First-principles data

Formula; Space group; Method; Maximum zone-centre phonon frequency ω_max of the modelled cell [cm^-1]; Alloy formation enthalpy from the Pmn21 parent compounds InAlP2 and InGaP2 [meV/atom]
In2AlGaP4; Pm; PBEsol; 426.5; 0.962